Compound, Symmetry, Theory, Remark, Energy of mixing from MgO and MgSe in the Fm-3m structure [meV/atom]
Mg4SeO3, Pm-3m, DFT (r2SCAN), doubtful: the cell and its end members may not have kept one structure, 555.7